Computed values

r2SCAN run on cubic indium(III) phosphide (F-43m), nitrogen atom occupying a phosphorus lattice site neighboring a hydrogen interstitial defect, charge +1, C3v symmetry, atom: the defect's N, with 1 H and 3 In as neighbours finished: single-atom (Einstein) wavenumber (stiffest axis, with all other atoms held) = 902 cm-1, single-atom (Einstein) wavenumber (middle axis, with all other atoms held) = 449 cm-1, single-atom (Einstein) wavenumber (softest axis, with all other atoms held) = 447 cm-1
r2SCAN run on wurtzite aluminium nitride, beryllium atom occupying an aluminum lattice site neighboring a hafnium atom occupying an aluminum lattice site, charge +1, C1 symmetry, atom: the defect's Be, with 3 N as neighbours finished: single-atom (Einstein) wavenumber (stiffest axis, with all other atoms held) = 683 cm-1, single-atom (Einstein) wavenumber (middle axis, with all other atoms held) = 630 cm-1, single-atom (Einstein) wavenumber (softest axis, with all other atoms held) = 449 cm-1
r2SCAN run on germanium-I, carbon at a substitutional site neighboring silicon at a substitutional site, at the measured lattice, charge 0, C3v symmetry, atom: the defect's C, with 1 Si and 3 Ge as neighbours finished: single-atom (Einstein) wavenumber (stiffest axis, with all other atoms held) = 538 cm-1, single-atom (Einstein) wavenumber (middle axis, with all other atoms held) = 476 cm-1, single-atom (Einstein) wavenumber (softest axis, with all other atoms held) = 475 cm-1
r2SCAN run on hexagonal lanthanum(III) oxide, zirconium atom occupying a lanthanum lattice site neighboring a hydrogen interstitial defect, charge +2, C1 symmetry, atom: the defect's H, with 1 O, 1 Zr and 2 La as neighbours (remark: the structure may be metastable in r2SCAN; further local modes may be missing) finished: single-atom (Einstein) wavenumber (stiffest axis, with all other atoms held) = 3074 cm-1, single-atom (Einstein) wavenumber (middle axis, with all other atoms held) = 1082 cm-1, single-atom (Einstein) wavenumber (softest axis, with all other atoms held) = 891 cm-1
r2SCAN run on wurtzite ZnO (P63mc), Al on Zn's site next to Mg on Zn's site, charge +1, Cs symmetry, atom: the defect's Mg, with 4 O as neighbours finished: single-atom (Einstein) wavenumber (stiffest axis, with all other atoms held) = 406 cm-1, single-atom (Einstein) wavenumber (middle axis, with all other atoms held) = 394 cm-1, single-atom (Einstein) wavenumber (softest axis, with all other atoms held) = 371 cm-1
r2SCAN run on 4H-SiC (P63mc), Mg on Si's site next to S on C's site, 4H polytype, charge 0, C3v symmetry, atom: the defect's Mg, with 4 C and 1 S as neighbours finished: single-atom (Einstein) wavenumber (stiffest axis, with all other atoms held) = 458 cm-1, single-atom (Einstein) wavenumber (middle axis, with all other atoms held) = 458 cm-1, single-atom (Einstein) wavenumber (softest axis, with all other atoms held) = 356 cm-1
RPBE at r2SCAN's lattice run on diamond cubic Si (Fd-3m), Ge on Si's site next to interstitial Li, charge +1, C3v symmetry, atom: the defect's Li, with 1 Ge and 9 Si as neighbours finished: single-atom (Einstein) wavenumber (stiffest axis, with all other atoms held, 64-site cell, one k-point) = 402 cm-1
r2SCAN run on ordered Hf0.5Zr0.5O2 (Pc), silicon atom occupying a hafnium lattice site neighboring a silicon atom occupying a hafnium lattice site, polar orthorhombic phase, Hf and Zr in alternate (001) planes, charge 0, C1 symmetry, atom: the defect's Si with the longer distance to its nearest O, with 5 O as neighbours finished: single-atom (Einstein) wavenumber (stiffest axis, with all other atoms held) = 525 cm-1, single-atom (Einstein) wavenumber (middle axis, with all other atoms held) = 494 cm-1, single-atom (Einstein) wavenumber (softest axis, with all other atoms held) = 413 cm-1
PBEsol at r2SCAN's lattice run on alpha-gallium(III) nitride, fluorine atom occupying a nitrogen lattice site neighboring a manganese atom occupying a gallium lattice site, charge +1, Cs symmetry, atom: the defect's F, with 3 Ga and 1 Mn as neighbours finished: single-atom (Einstein) wavenumber (stiffest axis, with all other atoms held) = 242 cm-1
PBEsol at r2SCAN's lattice run on c-boron nitride, beryllium atom occupying a boron lattice site neighboring a carbon atom occupying a boron lattice site, charge 0, Cs symmetry, atom: the defect's C, with 4 N as neighbours finished: single-atom (Einstein) wavenumber (stiffest axis, with all other atoms held) = 982 cm-1
r2SCAN run on zircon (ZrSiO4), oxygen vacancy defect neighboring a hydrogen interstitial defect, charge +1, Cs symmetry, atom: the defect's H, with 1 Si and 1 Zr as neighbours (remark: the H fills the vacancy) finished: single-atom (Einstein) wavenumber (stiffest axis, with all other atoms held) = 2013 cm-1, single-atom (Einstein) wavenumber (middle axis, with all other atoms held) = 959 cm-1, single-atom (Einstein) wavenumber (softest axis, with all other atoms held) = 750 cm-1
r2SCAN run on θ-aluminium oxide, silicon atom occupying an aluminum lattice site neighboring a silicon atom occupying an aluminum lattice site, charge 0, Cs symmetry, atom: one of the defect's two Si, with 4 O and 1 Si as neighbours finished: single-atom (Einstein) wavenumber (stiffest axis, with all other atoms held) = 558 cm-1, single-atom (Einstein) wavenumber (middle axis, with all other atoms held) = 527 cm-1, single-atom (Einstein) wavenumber (softest axis, with all other atoms held) = 448 cm-1
r2SCAN run on bixbyite In2O3 (Ia-3), N on O's site next to N on O's site, charge +1, C2 symmetry, atom: one of the defect's two N, with 1 N, 3 In and 1 O as neighbours finished: single-atom (Einstein) wavenumber (stiffest axis, with all other atoms held) = 734 cm-1, single-atom (Einstein) wavenumber (middle axis, with all other atoms held) = 437 cm-1, single-atom (Einstein) wavenumber (softest axis, with all other atoms held) = 432 cm-1
r2SCAN run on periclase (magnesia), carbon atom occupying an oxygen lattice site, charge +4, C3v symmetry, atom: the defect's C, with 3 O and 4 Mg as neighbours finished: single-atom (Einstein) wavenumber (stiffest axis, with all other atoms held) = 849 cm-1, single-atom (Einstein) wavenumber (middle axis, with all other atoms held) = 735 cm-1, single-atom (Einstein) wavenumber (softest axis, with all other atoms held) = 734 cm-1
PBEsol at r2SCAN's lattice run on baddeleyite (zirconium oxide), carbon atom occupying an oxygen lattice site neighboring a germanium atom occupying a zirconium lattice site, charge -2, at a 4-fold site of O, C1 symmetry, atom: the defect's C, with 1 Ge, 3 Zr and 2 O as neighbours finished: single-atom (Einstein) wavenumber (stiffest axis, with all other atoms held) = 738 cm-1
r2SCAN run on cubic yttrium(III) oxide, fluorine atom occupying an oxygen lattice site neighboring a silicon atom occupying an yttrium lattice site, charge +2, C1 symmetry, atom: the defect's F, with 3 Y and 2 O as neighbours finished: single-atom (Einstein) wavenumber (stiffest axis, with all other atoms held) = 414 cm-1, single-atom (Einstein) wavenumber (middle axis, with all other atoms held) = 294 cm-1, single-atom (Einstein) wavenumber (softest axis, with all other atoms held) = 216 cm-1